Formula, Symmetry, Case, Functional, Result
MgZnO2, C2/m, "(010) surface, 7.6 Å film", HSE06@PBE, EA 3.8 eV
orthorhombic SrCuO2, -, -, PBE+D3(BJ), average DOS within approximately ±0.2 eV of the Fermi level 0.174 states/eV per atom